anti-Ruddlesden-Popper Na4OI2(001)/tetragonal AlInAs2(100) [zincblende (110)] interface | r2SCAN+rVV10 with HSE06 band edges | ΔE_v (Na4OI2 relative to AlInAs2): -0.46 eV | ΔE_c (Na4OI2 relative to AlInAs2): 1.86 eV
P21/c La2Si2O7(001) on P-3m1 Nd2O2Se(0001) | r2SCAN+rVV10 with HSE06 band edges (remark: 4f levels left out) | ΔE_v (La2Si2O7 relative to Nd2O2Se): -2.85 eV | ΔE_c (La2Si2O7 relative to Nd2O2Se): 1.11 eV
tetragonal ZnSiAs2(110)/tetragonal Ga2AsP(112) [zincblende (110)] interface, coincidence cell 2 | r2SCAN+rVV10 with HSE06 band edges (remark: not checked against measurements) | ΔE_v (ZnSiAs2 relative to Ga2AsP): 0.04 eV | ΔE_c (ZnSiAs2 relative to Ga2AsP): -0.02 eV
chalcopyrite MgGeAs2(110)/hexagonal CdS(10-10) interface | r2SCAN+rVV10 with HSE06 band edges | ΔE_v (MgGeAs2 relative to CdS): 1.15 eV | ΔE_c (MgGeAs2 relative to CdS): 0.47 eV